{"compound": "triclinic BiNiO21Pb6Si6Tl", "space_group": "P-1", "method": "r2SCAN", "shear modulus [GPa]": 30, "modulus of elasticity [GPa]": 73}
{"compound": "orthorhombic ordered Mg0.8Cd0.2S", "space_group": "Cmc2_1", "method": "r2SCAN", "shear modulus [GPa]": 20, "modulus of elasticity [GPa]": 54}
{"compound": "rhombohedral ordered Ge0.5Si0.5P", "space_group": "R3m", "method": "r2SCAN", "shear modulus [GPa]": 23, "modulus of elasticity [GPa]": 56}
{"compound": "Pu2C3-type C3Th2", "method": "PBEsol", "shear modulus [GPa]": 91, "modulus of elasticity [GPa]": 228}
{"compound": "tetragonal AlPt4TiZn2", "space_group": "P4/mmm", "method": "PBEsol", "shear modulus [GPa]": 86, "modulus of elasticity [GPa]": 227}
{"compound": "La4GeSe3", "space_group": "Pm-3m", "method": "r2SCAN+rVV10", "shear modulus [GPa]": 40, "modulus of elasticity [GPa]": 100}
{"compound": "tetragonal Mo3Ta", "space_group": "P4/nmm", "method": "r2SCAN", "shear modulus [GPa]": 120, "modulus of elasticity [GPa]": 311}
{"compound": "YTiRuO6", "space_group": "P1", "method": "r2SCAN", "shear modulus [GPa]": 69, "modulus of elasticity [GPa]": 177}
{"compound": "AlGdO3 perovskite", "method": "r2SCAN", "shear modulus [GPa]": 123, "modulus of elasticity [GPa]": 307, "lab value": "shear modulus 120 GPa (perovskite, isotropic aggregate value)"}
{"compound": "orthorhombic GePaRh", "space_group": "Pnma", "method": "r2SCAN", "shear modulus [GPa]": 46, "modulus of elasticity [GPa]": 124}
{"compound": "BN", "space_group": "P-6m2", "method": "r2SCAN", "shear modulus [GPa]": 93, "modulus of elasticity [GPa]": 225, "lab value": "BN (cubic, F-43m): shear modulus 409 GPa (isotropic average); BN (hexagonal, P63/mmc): Young's modulus 84 GPa (ceramic)"}
{"compound": "tetragonal S5Sn4", "space_group": "I4/m", "method": "r2SCAN+rVV10", "shear modulus [GPa]": 22, "modulus of elasticity [GPa]": 59}
{"compound": "orthorhombic HfPbS3", "space_group": "Cmcm", "method": "r2SCAN+rVV10", "shear modulus [GPa]": 34, "modulus of elasticity [GPa]": 86}
{"compound": "monoclinic C4N3Ti8", "space_group": "C2/m", "method": "r2SCAN", "shear modulus [GPa]": 182, "modulus of elasticity [GPa]": 439}
{"compound": "tetragonal LaO7Sr2V2", "space_group": "I4/mmm", "method": "r2SCAN", "shear modulus [GPa]": 85, "modulus of elasticity [GPa]": 218}
{"compound": "monoclinic Al6Ga2GeSc3", "space_group": "C2/m", "method": "r2SCAN", "shear modulus [GPa]": 51, "modulus of elasticity [GPa]": 129}
{"compound": "tetragonal CuIn8Mo2", "space_group": "P4/mmm", "method": "r2SCAN", "shear modulus [GPa]": 52, "modulus of elasticity [GPa]": 130}
{"compound": "orthorhombic AlNbO3", "space_group": "Pca2_1", "method": "r2SCAN", "shear modulus [GPa]": 74, "modulus of elasticity [GPa]": 192}
{"compound": "hexagonal O3W", "space_group": "P6", "method": "r2SCAN", "shear modulus [GPa]": 47, "modulus of elasticity [GPa]": 119}
{"compound": "tetragonal AgCdCu4Se4Sn2Te4", "space_group": "P-42m", "method": "PBEsol", "shear modulus [GPa]": 17, "modulus of elasticity [GPa]": 48}
{"compound": "cubic FeGeMo", "space_group": "F-43m", "method": "r2SCAN+rVV10", "shear modulus [GPa]": 108, "modulus of elasticity [GPa]": 280}
{"compound": "monoclinic C2Hf3O", "space_group": "C2/m", "method": "r2SCAN", "shear modulus [GPa]": 160, "modulus of elasticity [GPa]": 390}
{"compound": "monoclinic BiHf2O7Pr", "space_group": "Cc", "method": "r2SCAN", "shear modulus [GPa]": 76, "modulus of elasticity [GPa]": 187}
{"compound": "monoclinic CaGa2O4", "method": "r2SCAN", "shear modulus [GPa]": 41, "modulus of elasticity [GPa]": 105}